DFT results

compound; symmetry; system; method; remark; result
the reaction SiH3CH3* → CH3* + SiH3* on Si-terminated CoSi2(111); -; -; r2SCAN+rVV10//rev-vdW-DF2; the same calculation in rev-vdW-DF2 missed its lab check; "forward barrier Ea,fwd, referenced to the adsorbed reactant 1.65 eV; apparent activation energy relative to the gas-phase reactant 1.37 eV"
AlN with 16.7% cation-site Lu doping in the layered-hexagonal (h-BN-type) phase, layers held planar; -; stress-free, one quasi-random Al40Lu8N48 cell; HSE06 on r2SCAN+rVV10 geometries; not checked against measurements; energy relative to the wurtzite phase 204.8 meV per formula unit
OH-terminated α-Al2O3(0001) with 15.3 bridging OH nm⁻²; -; band of the O-H stretch of OH bonded to two Al (one mode per cell) at the reacting site after the step O-H* + Hf(MeCp)2Me(OMe) → O-Hf(MeCp)2(OMe)* + CH4, 1.4 nm² cell; r2SCAN+rVV10; the product may have lower forms; "average bond length for the stretching mode 0.961 Å; longitudinal Cartesian force constant between the bonded atoms 48.8 eV/Å²"
MgNi3B2; P6422, no. 181; r2SCAN structure; LAK; -; "specific Sharvin conductance, (0001) plane 0.222 ×10¹⁵ S/m²; specific Sharvin conductance, (10-10) plane 0.139 ×10¹⁵ S/m²; specific Sharvin conductance, (11-20) plane 0.142 ×10¹⁵ S/m²; specific Sharvin conductance, (10-11) plane 0.169 ×10¹⁵ S/m²"
gaseous Mo(O)Et; -; name: ethyloxomolybdenum; ωB97M-V//ωB97X-D3(BJ); the doublet is spin-contaminated, so the true gap may differ much; electronic spin-state splitting E_doublet − E_quartet 0.38 eV
tetragonal (P42/nmc) HfO2:Y,F with Y at a cation-site fraction of 12.5% and F at an anion-site fraction of 6.25%; -; stress-free, one quasi-random Hf28Y4O60F4 cell; LDA; "the same calculation in r2SCAN+rVV10 missed its lab check; the tetragonal cell is distorted, and is tetragonal only on average; linear only in small fields"; "direction-averaged clamped-strain static permittivity 34.9; lowest principal static dielectric constant at constant strain 21.4; middle principal static relative permittivity at fixed strain 34.8; highest principal static k value at fixed strain 48.4"
H-covered AlN(0001); -; neutral In atom on Al's site, H on three top atoms in four, 1.00 nm² cell; r2SCAN+rVV10; "includes a rearrangement of the surface; its k-points omit Γ, so the gap may be too wide"; "highest occupied level of the slab (with In in the third atomic layer, relative to vacuum) -8.03 eV; lowest unoccupied level of the slab (with In in the third atomic layer, relative to vacuum) -4.21 eV; highest occupied level of the slab (with In in the fifth atomic layer, relative to vacuum) -8.11 eV; lowest unoccupied level of the slab (with In in the fifth atomic layer, relative to vacuum) -4.33 eV"
clean AlN(10-10) surface; -; Cl atom (bonded to Al of the surface) of reacted HCl (split into Cl (on Al) and H (on N)), coverage 1.08 per nm²; PBEsol ΔSCF on r2SCAN+rVV10 geometries; "not checked against measurements; other products may be lower"; Cl 2p3/2 core-level shift with respect to H-bound Cl in gaseous HCl -3.96 eV
the gas-phase reaction In(SiMe3)Cl2 → InCl2 + SiMe3; -; -; a collision-limit estimate on ωB97M-V//PBE0-D3(BJ); not checked against measurements; "upper-limit estimate of log10(k∞ / s⁻¹) at T = 200 °C -12.9; upper-limit estimate of log10(k∞ / s⁻¹) at T = 300 °C -7.5; upper-limit estimate of log10(k∞ / s⁻¹) at T = 400 °C -3.7"
CaRh2B2; Fddd, no. 70; r2SCAN structure, axes a < b < c; LAK; -; "resistivity–mean free path product for transport along a, constant-λ approximation 36.0 ×10⁻¹⁶ Ω m²; ρλ along the b axis at constant λ 32.9 ×10⁻¹⁶ Ω m²; resistivity–mean free path product for transport along c, constant-λ approximation 65.0 ×10⁻¹⁶ Ω m²; resistivity-mean free path product ρλ in the constant-λ approximation (from the orientationally averaged conductivity) 40.8 ×10⁻¹⁶ Ω m²"
free pair of neutral nickel atoms; -; lowest electronic state found, relative to the separate atoms; scalar-relativistic ωB97M-V; not checked against measurements; "pair potential V(r) at r = 0.25 Å 8302.1 eV; pair potential V(r) at r = 0.3 Å 5370.1 eV; pair potential V(r) at r = 0.35 Å 3669.2 eV; pair potential V(r) at r = 0.4 Å 2524.9 eV; pair potential V(r) at r = 0.45 Å 1722.6 eV; pair potential V(r) at r = 0.5 Å 1200.8 eV"
Al(EtCp)Cl2 adsorbed on Al/Co-terminated CoAl(110); -; -; optB88-vdW//rev-vdW-DF2; the same calculation in rev-vdW-DF2 missed its lab check on binding energies; "adsorption Gibbs free energy ΔG_ads(T, p) at T = 200 °C and p = 10 Pa, harmonic approximation -1.59 eV; adsorption Gibbs free energy ΔG_ads(T, p) at T = 300 °C and p = 10 Pa, harmonic approximation -1.28 eV; adsorption Gibbs free energy ΔG_ads(T, p) at T = 400 °C and p = 10 Pa, harmonic approximation -0.98 eV"
NH2/NH-terminated amorphous Si3N4 (4.3 NH2/nm², 4.3 NH/nm²); -; "reaction [C2H3O2]* + HfCpCl3 → Cl* + [C2H3O2]Hf(C5H5)Cl2 (HfCpCl3 = trichloro(cyclopentadienyl)hafnium) at a full inhibitor layer of acetic acid (bound by AcOH + NH2* → C2H3O2* + NH3; 4.3 per nm²), 1.16 nm² cell"; HSE06-D3(BJ)//r2SCAN+rVV10; "not checked against measurements; its edge-sharing tetrahedra may be unusually reactive; one patch of a glass that a learned potential made; the slab has a lower form"; reaction energy from the separated reactants to the separated products 0.26 eV
a-In-Zn-O (In:Zn = 2:1) containing an O_i defect; -; at a site where it rests at charge 0 as a peroxide ion, with O bonded to In at 2.18 Å, In at 2.28 Å, In at 2.38 Å, In at 2.59 Å, and O bonded to In at 2.23 Å, In at 2.33 Å, In at 2.49 Å, Fermi level at the conduction band minimum, against ½O2; HSE06; "a learned potential made the glass; not checked against measurements, and a related check on crystals missed; a single hole may be bound too weakly; one site in one model; a lower form of another sort isn't counted"; formation energy in charge state -1 0.81 eV
an isolated pair of neutral Ca and Tl atoms; -; lowest electronic state found, spin-unrestricted; scalar-relativistic CCSD(T); unlike r2SCAN's; "twice the total spin projection (2S_z) at 0.5 Å 1; twice the total spin projection (2S_z) at 2.6 Å 1"
beta-Ga2O3; C2/m; interstitial N, charge 0, spin 1/2, about C1 symmetry, nucleus: O with 3 Ga at 1.83 to 1.95 Å, 2.74 Å from the atom with the most spin; HSE06; -; Np↑ − Np↓ in the atom's PAW sphere 0.009 electrons
Cl_O defect in a-In-Ga-Zn-O with a cation ratio of In:Ga:Zn = 2:2:1; -; at an O site originally bonded to Zn at 1.91 Å, In at 2.14 Å, In at 2.18 Å, In at 2.25 Å; DD-PBE0; "a learned potential made the glass; not checked against measurements; one site in one model"; transition level (-/+) below Ec -0.35 eV
gas-phase dissociation MnMe(CO)4⁻ → Mn(CO)4 + CH3⁻; -; -; ωB97M-V//ωB97X-D3(BJ); "not checked against measurements; a ground state's spin is unsure"; D(0 K) 4.07 eV
a-InGaZnO (In:Ga:Zn = 1:3:2); -; O atom (bonded to 1 In, 2 Ga and 1 Zn at 1.88 to 2.28 Å), defect-free, quenched sample 3; r2SCAN with semicore states; "such values missed their lab check; a learned potential made the glass"; ¹⁷O quadrupole coupling constant (C_Q) 1.97 MHz
gas-phase reaction BHMe2 → BMe2 + H; -; -; a collision-limit estimate on ωB97M(2)//PBE0-D3(BJ); not checked against measurements; "upper-limit estimate of log10(k∞ / s⁻¹) at T = 200 °C -31.3; upper-limit estimate of log10(k∞ / s⁻¹) at T = 300 °C -22.8; upper-limit estimate of log10(k∞ / s⁻¹) at T = 400 °C -16.9"
amorphous GaZnO_x (Ga/Zn = 1/2); -; Zn atom (bonded to 3 O at 1.81 to 1.92 Å), defect-free, quenched sample 1; LAK on r2SCAN geometries; "such values missed their lab check; a learned potential made the glass"; electric quadrupole interaction constant C_Q(⁶⁷Zn) 55.0 MHz
CF adsorption complex on Si0.5Ge0.5(100)-(2x1) at an hydrogen coverage of one atom per dimer atom; -; coverage 0.82 per nm², reacted: CHF (with H from the surface, on Ge and Si); ωB97M-V//r2SCAN+rVV10; "not checked against measurements; one random arrangement of the alloy"; reactive chemisorption energy, gas-phase reference (negative = exothermic) -3.67 eV
homogeneous gas reaction VOCl3 + SiH2 → VO(SiH2Cl)Cl2 (bond insertion); -; -; transition-state theory with Eckart tunneling on PW6B95-D3(BJ)//ωB97X-D3(BJ); "the same calculation in ωB97M-V missed its lab check on rates; overstated, as the saddle lies below the reactants; may be far slower at low pressure"; "log10 rate constant (cm3 molecule-1 s-1, 100 °C, high-P limit) -9.4; log10 rate constant (cm3 molecule-1 s-1, 200 °C, high-P limit) -9.8; log10 rate constant (cm3 molecule-1 s-1, 300 °C, high-P limit) -10.3; log10 rate constant (cm3 molecule-1 s-1, 400 °C, high-P limit) -10.7"
α-quartz SiO2; P3221; Hf on Si's site next to interstitial O, charge -2, atom: Hf with 5 O at 1.96 to 2.07 Å, part of the defect; r2SCAN ΔSCF; "such values missed their lab check, which had only other elements; the frozen core may make Hf's shifts 10 to 20% too large"; "Hf 4f XPS chemical shift vs. Hf on the Si site (q = 0) -2.36 eV; initial-state component of the Hf 4f XPS chemical shift, referenced to hafnium substituting for silicon in the 0 charge state -2.22 eV; final-state relaxation contribution to the Hf 4f BE shift (reference: Hf on the Si sublattice at charge 0) -0.14 eV"
gaseous Co2(CO)8; -; name: dicobalt octacarbonyl; ωB97X-D3(BJ); -; "Co-Co internuclear distance 2.528 Å; minimum interatomic separation between Co and C 1.786 Å"
pristine W(110); -; "reaction HfCp(NMe2)3 → C11H22HfN3* + H* (by C-H scission; HfCp(NMe2)3 = (cyclopentadienyl)tris(dimethylamido)hafnium) at a full inhibitor layer of methanethiol (bound by MeSH → CH3S* + ½ H2; 8.1 per nm²), less one molecule per cell,, 1.48 nm² cell, gas at 10 Pa"; transition-state theory on optB88-vdW//r2SCAN+rVV10; "not checked against measurements; a product has no bond to the surface, and might desorb; an unconfirmed saddle; assumes that the H is carried off; the reference layer relaxed to a lower form; with estimated vibrations"; "log10(r_net / s⁻¹) per site at 150 °C, competing reactions neglected -25.6; log10(r_net / s⁻¹) per site at 250 °C, competing reactions neglected -22.0; log10(r_net / s⁻¹) per site at 350 °C, competing reactions neglected -19.6"
Cu substituting for Mo at the coincidence interface of tetragonal MoSi2(110) with Ti-terminated TiN(111); -; most stable site, one solute atom per 0.71 nm², matched at 4:9 surface cells, rotated by 0.1°, TiN strained by 0.9% and 0.6%; r2SCAN; an idealized interface, with no sites tried inside the TiN; "d_min(Cu-Si) at the Cu solute 2.32 Å; d_min(Cu-Ti) at the Cu solute 2.62 Å; d_min(Cu-Mo) at the Cu solute 2.93 Å; Bader charge of the Cu solute -0.47 e; Hirshfeld-projected local moment on the Cu impurity atom 0.00 Bohr magnetons; Voronoi volume VV of solute Cu 13.4 Å³"
clean p(2×2)-reconstructed Si(100) surface with asymmetric dimers; -; GeCl4 adsorbed, 1.18 nm² cell; r2SCAN+rVV10; a lower, reacted state exists; "change in the cell's dipole moment on adsorption (positive if its positive end points outward) 0.16 e Å; ΔZPE for adsorption 0.01 eV; entropy change on adsorption (harmonic approximation, 250 °C, 1 bar) -148 J/(mol K)"
LaAuBi2; P4/nmm, no. 129; r2SCAN structure; HSE06 + Boltzmann transport with a constant mean free path; "the same calculation in r2SCAN missed its lab check; without dispersion, so weakly bound layers or chains may lie too far apart; may not be converged; so anisotropic that a polycrystal's value can lie far from the mean"; "295 K Hall concentration (unsigned, from the mean Hall coefficient) 10.9 ×10²² cm⁻³; Hall mobility per nm of mean free path at 295 K 0.263 cm²/Vs"
rutile tin dioxide; -; substitutional Mg impurity at the Sn site, in its lowest form at each charge; DD-r2SCAN; "the supercell may bias an open shell's anisotropy; not checked against measurements"; "biaxial strain coefficient of the formation energy, (001) plane, tensile strain positive, charge state q = 0 -75 meV/%; formation energy change per unit tensile strain under [100] uniaxial stress, defect charge 0 -15 meV/%"
Li2Si; R-3m, no. 166; r2SCAN structure; HSE06 + Boltzmann transport with a constant mean free path; "the same calculation in r2SCAN missed its lab check; so anisotropic that a polycrystal's value can lie far from the mean"; "295 K Hall concentration (unsigned, from the mean Hall coefficient) 1.85 ×10²² cm⁻³; Hall mobility per nm of mean free path at 295 K 1.45 cm²/Vs"
formation of Al(CH3CH(CH2)CH3)* and one I adatom from Al(CH3CH(CH2)CH3)I* on the Al-terminated (110) surface of γ-phase TiAl; -; -; r2SCAN+rVV10//rev-vdW-DF2; "the same calculation in rev-vdW-DF2 missed its lab check; the slab's lower magnetic state isn't used"; forward barrier Ea,fwd, referenced to the adsorbed reactant 0.05 eV